| compound | case | functional | remark | energy (enthalpy) relative to AbBcBbA BcCaCcB stacking [meV per unit cell] |
|---|---|---|---|---|
| parallel bilayer of MoSi2N4 in AbBcBbA AbBcBbA stacking | under a vertical pressure of 8 GPa, sites lettered from the bottom, anions in capitals | HSE06-D3(BJ) on r2SCAN+rVV10 geometries | not checked against measurements; sensitive to the layer spacing, which this method didn't relax | 244.63 |